Task: estimate the r2SCAN meta-GGA result for Nb7V (I4/mmm).
Answer: maximum local magnetic moment 1.55 μB, magnetization 0.00 T, spin polarization ratio at the Fermi energy (absolute value) 0.00 % and magnetic energy difference ΔE = E_other − EFM (lowest-energy other order) -22 meV per magnetic atom

Q: What does the RPA on the bulk modulus (on r²SCAN's orbitals) give for anti-CdI2-type Ti2O (P-3m1)?
A: The RPA bulk modulus is 189 GPa.

Task: estimate the r2SCAN meta-GGA result for ScNi3Ge2 (P63/mmc).
Answer: mean atomic volume 14 Å³ per atom

Task: estimate the r²SCAN+rVV10 result for SnI2Cl2 (C2/c).
Answer: bulk modulus B0 7 GPa

Task: estimate the r2SCAN meta-GGA result for the (0001) surface of Sc4Ir3 (R-3m).
Answer: E_vac − EF 2.9 eV

Task: estimate the HSE06 hybrid DFT result for MgMnTe2 (P-4m2).
Answer: formation energy from the elements -0.9 eV per atom

Task: estimate the r2SCAN meta-GGA result for ScZr9Al2 (001) (P4/mmm).
Answer: surface energy 1.5 J m⁻²

Task: estimate the r2SCAN meta-GGA result for Mg6MnO8 (Fm-3m).
Answer: critical tensile strain εc at peak stress 28 % and [100] ideal tensile strength 20.4 GPa